With r²SCAN on r²SCAN+rVV10 geometries, we obtain for a surface Ti atom (bonded to H and 8 Si, and to Si of the adsorbate; level with the adsorbate-free surface's top heavy atom; one of 2 alike) beside intact adsorbed SiH3 on bare C54-TiSi2(001) (coverage 0.64 per nm²) (remark: the thin slab distorts; the surface is metastable, as it has a lower form) a Bader charge of Ti (ground state) of 1.30 e and a Bader charge of Ti (with the core hole, counting its charge) of 0.89 e.